## ScTi2N3 in P-3m1
r²SCAN results
shear modulus: 190 GPa
modulus of elasticity in tension: 461 GPa

## SrAg2MnV2O8 in C2/c
r2SCAN+U results
K_0: 58 GPa

## Pb8Ti8O23 in Pm
r²SCAN results
D_calc: 7.61 g/cm^3
energy above the lowest-energy combination of other phases: 68 meV per atom
cohesive energy per atom: 5.69 eV/atom

## Zr3GeO8 in P-43m
HSE results
calculated min. direct gap: 5.74 eV
calculated band gap including spin-orbit coupling: 5.70 eV

## La2SnO in P4/nmm
Boltzmann equation in r2SCAN results
remark: without scattering by electrons; metallic, and in good metals electrons carry most of the heat; the lattice part leaves out scattering by electrons, so may be too high
ratio of maximum to minimum directional lattice thermal conductivity at 300 K from the Boltzmann transport equation with the r2SCAN functional: 2.46
worst-direction phonon thermal conductivity k_ph at 300 K (Boltzmann transport, r2SCAN): 3.28 W/(m K)
mean phonon thermal conductivity at 300 K calculated with the r2SCAN functional: 6.47 W/(m K)

## CaMnPF in P4/nmm
r²SCAN results
volume: 16 Å3/atom

## Ag3ZnIn in P21/m
r²SCAN results
r2SCAN resistivity of a square wire of width 8 nm at 300 K: 15.3 μΩ-cm

## ZrRhCu2 in Pmmn, (201) face
r2SCAN+rVV10 results
WF: 4.4 eV